DFT results

Compound  Symmetry  Case  Theory  Remark  Result
uncovered (111) face of aluminum  -  surface Al atom (bonded to 7 Al, and to Cl and Hf of the adsorbate; 0.3 Å above the adsorbate-free surface's top heavy atom) beside intact adsorbed HfCl4, coverage 0.91 per nm²  r2SCAN on r2SCAN+rVV10 geometries  -  ground-state q_Bader(Al) 0.56 e; Bader charge on core-ionised Al, counting the hole's positive charge -0.66 e
C2H4 adsorbed on amorphous SiO2 with 4.1 Si-CH3 per nm²  -  coverage 0.69 per nm², reacted: C3H7 (with CH3 from the surface, on Si)  rev-vdW-DF2//r2SCAN+rVV10  not checked against measurements; one small patch, and a learned potential made the glass; other products may be lower  reactive adsorption energy from the gas (negative if exothermic) -1.13 eV
β-silicon nitride  -  C substituting for Si, neutral, 1e20 defects/cm³  r2SCAN + T-matrix and Boltzmann transport  this method missed its lab check; this method makes the pure crystal's conductivity far too high  ⟨τph-def⁻¹⟩ at 2 THz (IFC perturbation only) 0.098 ns⁻¹; ⟨τph-def⁻¹⟩ at 3 THz (IFC perturbation only) 0.93 ns⁻¹; ⟨τph-def⁻¹⟩ at 4 THz (IFC perturbation only) 1.7 ns⁻¹; ⟨τph-def⁻¹⟩ at 6 THz (IFC perturbation only) 8.4 ns⁻¹; ⟨τph-def⁻¹⟩ at 8 THz (IFC perturbation only) 33 ns⁻¹; ⟨τph-def⁻¹⟩ at 12 THz (IFC perturbation only) 65 ns⁻¹
LuRhSn  P-62m  r2SCAN structure  PBEsol  -  mean Fermi velocity vF 4.50 ×10⁵ m/s
rutile TiO2 with 1 Be for Ti and 1 W for Ti in 8 formula units  -  lowest arrangement found, stress-free, space group P1, the ideal rutile cell's axes a ≤ b, single domain at 0 K and fixed strain  r2SCAN+rVV10 with PBEsol's Born charges and ε∞  this method missed its lab check; the rutile cell is partly reconstructed; the cell is polar, so this may be a frozen ferroelectric's response; undoped rutile TiO2 comes out much too soft  ΔD/(ε0 ΔE) along b between E = ±1 MV/cm 64.1; induced polarization along b at 1 MV/cm (stiffer sense) 5.57 μC/cm²; ESD at 1 MV/cm along b (stiffer bias polarity) 2.78 J/cm³; induced polarization ΔP at E = 1 MV/cm in the more polarizable sense of b 5.60 μC/cm²; charged energy density for a b-axis field of 1 MV/cm with the dielectrically softer polarity 2.80 J/cm³
gas-phase DEA channel AlCl2(OH2) + e⁻ → AlCl(OH2)⁻ (as loosely bound fragments) + Cl  -  -  r2SCAN-D4//ωB97X-D3(BJ)  not checked against measurements  thermochemical onset at 0 K 3.44 eV
atomic H on unsupported 1L WS2  -  coverage 0.72 per nm²  r2SCAN+rVV10  not checked against measurements  adsorbate binding energy Eb (more negative = stronger binding) -0.46 eV; binding energy relative to ½ H2 (negative = more stable than ½ H2) 1.88 eV
Al3Zr4  P6/mmm, no. 191  off-center Cl on the Al site  r2SCAN  it's magnetic in only some functionals  point-defect relaxation volume from a 189-site supercell calculation 7.9 Å³; minimum interatomic distance between the defect atom and Zr 2.50 angstrom; off-centre displacement of the Cl defect atom from its site 0.97 angstrom
the gas-phase dissociative ionization e⁻ + CoH(CO)3 → Co(CO)3 + H⁺ + 2 e⁻  -  -  B2GP-PLYP-D3(BJ)//ωB97X-D3(BJ)  not checked against measurements; the double hybrid and the other functionals disagree; spin-contaminated  thermochemical onset at 0 K 17.05 eV
the gas-phase dissociative electron attachment e⁻ + ZnCl(OH) → Zn(OH) + Cl⁻  -  -  B2GP-PLYP-D3(BJ)//ωB97X-D3(BJ)  not checked against measurements  thermochemical onset at 0 K 0.90 eV
an intermediate of the gas-phase ligand exchange HfI4 + Al(CH3)2Cl → HfClI3 + Al(CH3)2I  -  singlet, with both the old and the new bonds  ωB97X-D3(BJ)  -  r(Al–I) for the bond made in the reaction 2.66 angstrom; Mayer bond order (MBO) of the Al–I bond created during the reaction 0.55
underdense amorphous InGaZnO4 of density 4.75 g/cm³  -  O atom (bonded to 1 In and 2 Zn; 2.81 Å from the defect) at an O vacancy holding one H (charge -1; as H on metal; the missing O was bonded to 2 Ga and 1 Zn; nearest metals Zn at 1.7 Å, Ga at 1.7 Å, Ga at 2.9 Å, Ga at 3.5 Å and In at 3.8 Å)  LAK on r2SCAN geometries  such values missed their lab check; a learned potential made the glass; metals trap two of the electrons, and in HSE06 such forms are almost never as stable as charge +1  NQCC C_Q for ¹⁷O 5.23 MHz